GeSc2SnTe5 (Cm)
functional: PET-MAD-S 1.6 (machine-learned potential)
remark: doubtful: the cell and its end members may not have kept one structure
energy of mixing from Ge2Sc2Te5 and Sn2Sc2Te5 in the Cm structure: 2.922 meV/atom